{"compound": "PdTa₂S₃Se₃", "space_group": "Cm", "system": "2D slab, N = 2 layers", "method": "LDA", "work function [eV]": 5.49}